tetragonal NaMn2InTe4 (I-42m, No. 121), +4.5% uniaxial strain along [110], other dimensions held by DFT (PBE) => net magnetization 0.0 μB per atom
Co (Fm-3m) by vdW-DF-cx => net magnetization 1.6 μB per atom [experimental value: saturation moment per atom = 1.7 μB (fcc, approximate value)]